{"formula": "glassy InGaZnO4", "case": "O atom (neighbours Ga at 1.81 Å (which has 4 O), Zn at 1.97 Å (5 O), In at 2.10 Å (4 O); 3.81 Å from the defect) at interstitial H (charge -1; as H on metal; nearest metals Ga at 1.8 Å, In at 2.0 Å, Zn at 2.3 Å, Ga at 2.9 Å and In at 3.2 Å)", "xc": "r2SCAN ΔSCF", "remark": "not checked against measurements; a learned potential made the glass; usually not the lowest form at this charge; includes a lasting rearrangement of the glass; without the cell's charged background, about 0.2 eV higher per unit of positive charge", "O 1s core-level binding energy shift relative to the O average in the defect-free film [eV]": -0.10}
{"formula": "amorphous HfO2 with 6.7 OH per nm²", "case": "O atom (bonded to C, and to Hf of the surface; accepting an H bond from O) of intact adsorbed hexafluoroacetylacetone (enol), coverage 0.84 per nm²", "xc": "HSE06 ΔSCF on r2SCAN+rVV10 geometries", "remark": "not checked against measurements; one small patch, and a learned potential made the glass; at best metastable, as a reacted form is lower; a bond of the surface opens", "core-level O 1s binding-energy shift (relative to O bonded to C in gaseous Hhfac) [eV]": -2.32}
{"formula": "amorphous SiO2 with 4.1 OH per nm²", "case": "O atom (in a molecule with no bond to the surface; bonded to C; accepting 2 H bonds from O) of intact adsorbed acetone, coverage 0.69 per nm²", "xc": "HSE06 ΔSCF on r2SCAN+rVV10 geometries", "remark": "not checked against measurements; one small patch, and a learned potential made the glass; the surface is metastable, as it has a lower form; at best metastable, as a reacted form is lower", "core-level O 1s binding-energy shift (relative to O bonded to C in gaseous acetone) [eV]": 0.74}
{"formula": "bare α-Al2O3(0001)", "case": "O atom (in C2H3O2; bonded to C; accepting an H bond from O) of reacted acetic acid (split into C2H3O2 (on Al) and H (on O)), coverage 0.73 per nm²", "xc": "PBEsol ΔSCF on r2SCAN+rVV10 geometries", "remark": "not checked against measurements; other products may be lower", "O 1s core-level shift with respect to C-bound O in gaseous AcOH [eV]": -1.10}
{"formula": "rutile tin dioxide", "case": "oxygen monovacancy, charge 0, atom: O with 3 Sn at 2.07 to 2.08 Å, 2.9 Å from the defect", "xc": "PBEsol ΔSCF on r2SCAN geometries", "remark": "such values missed their lab check", "O 1s core-electron binding energy shift (ΔCEBE) relative to the pristine lattice [eV]": 0.01}
{"formula": "SiO2/relaxed Si0.5Ge0.5(001)", "case": "O atom (bonded to 2 Si at 1.60 to 1.63 Å with an angle of 135°; 3.4 Å from the defect's centre; 1.6 Å into the amorphous SiO2 from the interface) at a Ge dangling bond (backed by two Si and one Ge) (charge 0; spin moment 1 μB; 0.5 Å into the Si0.5Ge0.5 from the interface) in a stack", "xc": "HSE06 ΔSCF", "remark": "atoms' shifts narrowly missed their lab check; one small model of the interface; the alloy is an ordered stand-in; the mean of any spin-split line", "O 1s core-level shift relative to the same atom in the defect-free structure [eV]": -0.04}
{"formula": "Si4O5N2/Si(001) stack", "case": "O atom (bonded to 2 Si at 1.62 to 1.68 Å with an angle of 124°; 0.2 Å into the Si from the interface) in a stack", "xc": "r2SCAN ΔSCF on HSE06 geometries", "remark": "atoms' shifts narrowly missed their lab check; one small model of the interface; includes this model's interface dipole", "O 1s BE shift (reference: mean peak position inside the amorphous Si4O5N2 film) [eV]": -1.12}
{"formula": "amorphous multicomponent oxide with In, Ga and Zn cations in a mole ratio of 1:1:2", "case": "O atom (neighbours Zn at 1.96 Å (which has 4 O), In at 2.05 Å (4 O), In at 2.14 Å (5 O); 2.45 Å from the defect) at an O vacancy (charge +2; the missing O was bonded to 2 In and 1 Ga; nearest metals In at 2.2 Å, Ga at 2.5 Å, In at 2.5 Å, Zn at 3.4 Å and In at 3.9 Å)", "xc": "r2SCAN ΔSCF", "remark": "not checked against measurements; a learned potential made the glass; includes a lasting rearrangement of the glass; without the cell's charged background, about 0.2 eV higher per unit of positive charge", "O 1s core-level binding energy shift relative to the O average in the defect-free film [eV]": -0.51}
{"formula": "a-Al2O3 on a-InGaZnO4", "case": "O atom (bonded to 3 Al at 1.77 to 1.97 Å; 4.0 Å into the amorphous Al2O3 from the interface) in a stack", "xc": "HSE06 ΔSCF", "remark": "atoms' shifts narrowly missed their lab check; one small model of the interface; the band offset between the layers probably has the wrong sign", "O 1s BE shift (reference: mean peak position inside the amorphous InGaZnO4 film) [eV]": 1.03}
{"formula": "SiO2/Si(110) (model 2)", "case": "O atom (bonded to 2 Si at 1.61 to 1.68 Å with an angle of 152°; 3.5 Å from the defect's centre; at the interface) at a Si dangling bond (backed by three Si, a centre of the Pb family) (charge -1; 0.9 Å into the Si from the interface) in a stack", "xc": "HSE06 ΔSCF", "remark": "atoms' shifts narrowly missed their lab check; one small model of the interface", "ΔBE(O 1s) vs. the interior mean of defect-free amorphous SiO2 [eV]": -1.55}
{"formula": "hydroxylated wurtzite ZnO(0001), with 5.6 bridging OH per nm²", "case": "O atom (bonded to Mo) of intact adsorbed MoO2Cl2, coverage 0.92 per nm²", "xc": "HSE06 ΔSCF on r2SCAN+rVV10 geometries", "remark": "not checked against measurements; the slab has an unscreened polarization field; partly dissociated, with a bond stretched by over 18%; a bond of the surface opens; less sure, as electrons probably drifted into a level that the hole pulls down", "O 1s core-level shift with respect to Mo-bound O in gaseous MoO2Cl2 [eV]": -4.11}
{"formula": "amorphous In-Ga-Zn oxide (In:Ga:Zn = 3:2:1)", "case": "O atom (neighbours Zn at 1.91 Å (which has 4 O), In at 2.16 Å (5 O), In at 2.24 Å (6 O), In at 2.33 Å (6 O)), defect-free, quenched sample 2", "xc": "r2SCAN ΔSCF", "remark": "not checked against measurements; a learned potential made the glass", "O 1s core-level binding energy shift relative to the O average in the defect-free film [eV]": -0.03}
{"formula": "HfO2/SiO2 gate stack on Si(001)", "case": "O atom (bonded to 2 Si at 1.62 Å with an angle of 147°; 3.4 Å from the defect's centre; 2.5 Å into the amorphous SiO2 from the Si/SiO2 interface at the channel's upper face) at a Si dangling bond (backed by two Si and one O) with added CH3 (charge 0; 0.2 Å into the amorphous SiO2 from the Si/SiO2 interface at the channel's upper face) in a stack", "xc": "PBEsol ΔSCF on HSE06 geometries", "remark": "atoms' shifts narrowly missed their lab check; one small model of the interface", "E_B(O 1s) − mean E_B(O 1s, interior of defect-free a-SiO2 on the upper channel face) [eV]": 0.02, "initial-state part of the O 1s shift (relative to the mean line inside the amorphous SiO2 on the channel's upper face without the defect) [eV]": 0.04, "final-state (screening) part of the O 1s shift (relative to the mean line inside the amorphous SiO2 on the channel's upper face without the defect) [eV]": -0.02}
{"formula": "adsorbate-free Ru (0001) facet", "case": "O atom (in ClMoO; bonded to Mo, and to Ru of the surface) of reacted MoOCl4 (split into ClMoO (on Ru) and 3 × Cl (on Ru)), at a coverage of 0.99/nm²", "xc": "PBEsol ΔSCF on r2SCAN+rVV10 geometries", "remark": "not checked against measurements; other products may be lower", "BE(O 1s) + Φ(adsorbate-free surface) − BE(O 1s, O bonded to Mo in MoOCl4 gas) [eV]": -3.91}
{"formula": "amorphous multicomponent oxide with In, Ga and Zn cations in a mole ratio of 2:2:1", "case": "O atom (neighbours Ga at 1.81 Å (which has 4 O), Ga at 1.92 Å (5 O), In at 2.18 Å (6 O)), pristine, quenched model 1", "xc": "HSE06 ΔSCF on r2SCAN geometries", "remark": "not checked against measurements; a learned potential made the glass", "O 1s core-level binding energy shift relative to the O average in the defect-free film [eV]": 0.22}
{"formula": "amorphous In-Ga-Zn oxide (In:Ga:Zn = 1:3:2)", "case": "O atom (of a hydroxyl; neighbours Ga at 1.96 Å (which has 4 O), Zn at 1.99 Å (4 O), Zn at 2.14 Å (4 O); H at 1.017 Å; 1.02 Å from the defect) at interstitial H (charge -1; as a hydroxyl; nearest metals Ga at 2.4 Å, Zn at 2.5 Å, Zn at 2.5 Å, Zn at 2.7 Å and Ga at 2.7 Å)", "xc": "r2SCAN ΔSCF", "remark": "a learned potential made the glass; metals trap two of the electrons, and in HSE06 such forms are almost never as stable as charge +1; includes a lasting rearrangement of the glass; without the cell's charged background, about 0.2 eV higher per unit of positive charge", "O 1s core-level binding energy shift relative to the O average in the defect-free film [eV]": 1.62}
{"formula": "a-In-Ga-O (cation ratio In:Ga = 3:1)", "case": "O atom (neighbours In at 2.08 Å (which has 5 O), In at 2.17 Å (5 O), In at 2.20 Å (6 O), In at 2.43 Å (6 O); 2.42 Å from the defect) at interstitial H (charge -1; as H on metal; nearest metals In at 1.8 Å, In at 1.9 Å, Ga at 2.8 Å, Ga at 3.0 Å and Ga at 3.7 Å)", "xc": "r2SCAN ΔSCF", "remark": "not checked against measurements; a learned potential made the glass; usually not the lowest form at this charge; without the cell's charged background, about 0.2 eV higher per unit of positive charge", "O 1s core-level binding energy shift relative to the O average in the defect-free film [eV]": -0.56}
{"formula": "glassy In2O3", "case": "O atom (neighbours In at 2.10 Å (which has 5 O), In at 2.10 Å (5 O), In at 2.10 Å (5 O); 3.16 Å from the defect) at an O vacancy (charge +2; the missing O was bonded to 3 In; nearest metals In at 2.1 Å, In at 2.1 Å, In at 2.3 Å, In at 3.5 Å and In at 3.6 Å)", "xc": "r2SCAN ΔSCF", "remark": "not checked against measurements; a learned potential made the glass; includes a lasting rearrangement of the glass; without the cell's charged background, about 0.2 eV higher per unit of positive charge", "O 1s core-level binding energy shift relative to the O average in the defect-free film [eV]": 0.35}
{"formula": "amorphous Ga2O3", "case": "O atom (neighbours Ga at 1.82 Å (which has 5 O), Ga at 1.84 Å (4 O), Ga at 1.89 Å (4 O); 3.07 Å from the defect) at an O vacancy (charge +2; the missing O was bonded to 3 Ga; nearest metals Ga at 2.2 Å, Ga at 2.4 Å, Ga at 2.7 Å, Ga at 3.4 Å and Ga at 3.5 Å)", "xc": "HSE06 ΔSCF on r2SCAN geometries", "remark": "not checked against measurements; a learned potential made the glass; without the cell's charged background, about 0.2 eV higher per unit of positive charge", "O 1s core-level binding energy shift relative to the O average in the defect-free film [eV]": 0.39}
{"formula": "a-Al2O3 on a-InGa3Zn2O8", "case": "O atom (bonded to 1 H at 0.96 Å, 1 Ga at 1.85 Å and 1 Zn at 2.16 Å; bonded to the added H; 0.8 Å into the amorphous InGa3Zn2O8 from the interface) at interstitial H (charge +1; 0.7 Å into the amorphous InGa3Zn2O8 from the interface) in a stack", "xc": "r2SCAN ΔSCF on HSE06 geometries", "remark": "atoms' shifts narrowly missed their lab check; one small model of the interface; includes a wider rearrangement of the stack", "ΔBE(O 1s) vs. the interior mean of defect-free amorphous InGa3Zn2O8 [eV]": 1.36}
{"formula": "monoclinic HfO2(001) film with Ti3AlC(001) top and bottom electrodes", "case": "O atom (bonded to 4 Hf at 2.06 to 2.33 Å; 3.9 Å into the monoclinic HfO2(001) from the electrode's outer plane) in a stack", "xc": "LAK ΔSCF on r2SCAN geometries", "remark": "atoms' shifts narrowly missed their lab check; one small model of the interface; the stack's own moments are left out; the shift's zero is unsure by a few tenths of an eV", "O 1s core-level shift with respect to the mean binding energy 3–5.5 Å from the metal in m-HfO2(001) [eV]": 0.12}
{"formula": "a-In-Zn-O (cation ratio In:Zn = 1:1)", "case": "O atom (neighbours Zn at 1.95 Å (which has 4 O), Zn at 1.96 Å (5 O), In at 2.14 Å (4 O), In at 2.62 Å (6 O); 2.73 Å from the defect) at interstitial H (charge -1; as H on metal; nearest metals In at 1.8 Å, Zn at 2.3 Å, Zn at 2.6 Å, Zn at 2.7 Å and In at 3.2 Å)", "xc": "r2SCAN ΔSCF", "remark": "not checked against measurements; a learned potential made the glass; usually not the lowest form at this charge; without the cell's charged background, about 0.2 eV higher per unit of positive charge", "O 1s core-level binding energy shift relative to the O average in the defect-free film [eV]": -0.38}
{"formula": "4H-silicon carbide", "sg": "P63mc", "case": "oxygen–oxygen complex (O_{i}–O_{C}), 4H polytype, charge 0, on the C site with 4 Si at 1.89 Å, atom: O with 2 Si at 1.62 Å, part of the defect, the higher in binding energy of 2 such", "xc": "r2SCAN ΔSCF", "remark": "such values missed their lab check", "O 1s core-level binding energy shift relative to substitutional O on the C site in charge state +2 [eV]": -3.28, "O 1s initial-state CLS vs. O_C (q = +2) [eV]": -4.22, "core-hole screening contribution to the O 1s binding-energy shift with respect to substitutional O_C with charge +2 [eV]": 0.94}
{"formula": "adsorbate-free Ir (111) facet", "case": "O atom (bonded to H and C, and to Ir of the surface; donating an H bond to O) of intact adsorbed acetylacetone (enol), at a coverage of 0.98/nm²", "xc": "PBEsol ΔSCF on r2SCAN+rVV10 geometries", "remark": "not checked against measurements", "core-level O 1s binding-energy shift (relative to O bonded to H and C in gaseous Hacac, after adding the adsorbate-free surface's work function) [eV]": -0.93}
{"formula": "amorphous multicomponent oxide with In, Ga and Zn cations in a mole ratio of 2:1:1", "case": "O atom (of a hydroxyl; neighbours In at 2.15 Å (which has 5 O), In at 2.25 Å (5 O), In at 2.35 Å (4 O); H at 0.981 Å; 0.98 Å from the defect) at interstitial H (charge -1; as a hydroxyl; nearest metals In at 2.5 Å, In at 2.7 Å, Zn at 2.7 Å, In at 2.8 Å and Ga at 3.0 Å)", "xc": "HSE06 ΔSCF on r2SCAN geometries", "remark": "a learned potential made the glass; metals trap two of the electrons, and in HSE06 such forms are almost never as stable as charge +1; includes a lasting rearrangement of the glass; without the cell's charged background, about 0.2 eV higher per unit of positive charge", "O 1s core-level binding energy shift relative to the O average in the defect-free film [eV]": 1.71}
{"formula": "adsorbate-free W (110) facet", "case": "O atom (in C2H4O; bonded to H and C, and to W of the surface) of reacted acetic acid (split into C2H4O (on W) and O (on W)), at a coverage of 0.88/nm²", "xc": "RPBE ΔSCF on r2SCAN+rVV10 geometries", "remark": "not checked against measurements; other products may be lower", "O 1s core-electron binding energy shift (ΔCEBE) from the O with bonded neighbours H and C in AcOH vapour, once the pre-adsorption work function is added to the surface value [eV]": -2.48}
{"formula": "GaN/SiO2 heterostructure formed on the polar surfaces of GaN", "case": "O atom (bonded to 3 Si at 1.72 to 1.81 Å; 4.6 Å from the defect's centre; 3.0 Å into the amorphous SiO2 from the interface at the Ga face (0001) of GaN) at an O vacancy (charge +2; 1.2 Å into the amorphous SiO2 from the interface at the Ga face (0001) of GaN) in a stack", "xc": "PBEsol ΔSCF on HSE06 geometries", "remark": "atoms' shifts narrowly missed their lab check; one small model of the interface; atoms move off their sites", "ΔBE(O 1s) vs. the interior mean of defect-free amorphous SiO2 [eV]": 2.40, "ΔE_init(O 1s) relative to the mean binding energy inside defect-free a-SiO2 [eV]": 2.93, "screening contribution to the O 1s binding-energy shift with respect to the average inside the a-SiO2 without the defect [eV]": -0.53}
{"formula": "metal-insulator-metal stack of monoclinic (010) HfO2 with (001) TiN electrodes and an additional oxygen dose of 3.7 × 10¹⁴ atoms/cm²", "case": "O atom (bonded to 2 Hf at 1.98 to 2.00 Å and 1 La at 2.21 Å; bonded to the added La; 2.4 Å into the monoclinic HfO2(010) from the electrode's outer plane) at La on Ti's site (0.5 Å outside the electrode's outer plane) in a stack", "xc": "PBEsol ΔSCF on r2SCAN geometries", "remark": "atoms' shifts narrowly missed their lab check; one small model of the interface", "O 1s core-level shift relative to the same atom in the defect-free structure [eV]": 0.03, "initial-state component of the O 1s CLS vs. the same atom in the defect-free cell [eV]": -0.39, "final-state contribution to the O 1s core-level shift relative to the same atom without the defect [eV]": 0.42}
{"formula": "adsorbate-free Mo (110) facet", "case": "O atom (in C8H10O2Ru; bonded to C, and to 2 Mo of the surface) of reacted tricarbonyl(2,3-dimethylbutadiene)ruthenium (split into C8H10O2Ru (on Mo) and CO (on Mo)), at a coverage of 0.89/nm²", "xc": "r2SCAN ΔSCF on r2SCAN+rVV10 geometries", "remark": "not checked against measurements; other products may be lower", "work-function-corrected O 1s binding-energy shift (φ of the adsorbate-free surface added) relative to C-bound O in the free Ru(dmbd)(CO)3 molecule [eV]": -3.32, "initial-state part of the O 1s shift (relative to O bonded to C in gaseous Ru(dmbd)(CO)3, after adding the adsorbate-free surface's work function) [eV]": -0.18, "final-state (screening) part of the O 1s shift (relative to O bonded to C in gaseous Ru(dmbd)(CO)3, after adding the adsorbate-free surface's work function) [eV]": -3.14}
{"formula": "a-Ga-Zn-O (cation ratio Ga:Zn = 5:1)", "case": "O atom (neighbours Ga at 1.84 Å (which has 3 O), Ga at 1.86 Å (4 O), Zn at 1.87 Å (4 O); 2.96 Å from the defect) at an O vacancy (charge 0; the missing O was bonded to 3 Ga; nearest metals Ga at 1.5 Å, Ga at 1.6 Å, Ga at 2.2 Å, Ga at 3.4 Å and Ga at 3.7 Å)", "xc": "r2SCAN ΔSCF", "remark": "not checked against measurements; a learned potential made the glass", "O 1s core-level binding energy shift relative to the O average in the defect-free film [eV]": -0.04}
{"formula": "Al2O3/Al0.25Ga0.75N(0001)", "case": "O atom (bonded to 3 Al at 1.78 to 2.00 Å; 6.4 Å from the defect's centre; 5.0 Å into the amorphous Al2O3 from the interface at the Ga face (0001) of Al0.25Ga0.75N) at an O vacancy (charge 0; 3.2 Å into the amorphous Al2O3 from the interface at the N face (000-1) of Al0.25Ga0.75N) in a stack", "xc": "r2SCAN ΔSCF on HSE06 geometries", "remark": "atoms' shifts narrowly missed their lab check; one small model of the interface; the glass has partly ordered", "O 1s core-level shift relative to the same atom in the defect-free structure [eV]": 0.00}
{"formula": "a-In-Ga-O (cation ratio In:Ga = 1:1)", "case": "O atom (of a hydroxyl; neighbours In at 2.13 Å (which has 6 O), In at 2.13 Å (5 O); H at 0.982 Å; 0.98 Å from the defect) at interstitial H (charge +1; as a hydroxyl; nearest metals Ga at 2.4 Å, In at 2.7 Å, In at 2.8 Å, Ga at 3.1 Å and Ga at 3.3 Å)", "xc": "r2SCAN ΔSCF", "remark": "a learned potential made the glass; without the cell's charged background, about 0.2 eV higher per unit of positive charge", "O 1s core-level binding energy shift relative to the O average in the defect-free film [eV]": 1.03}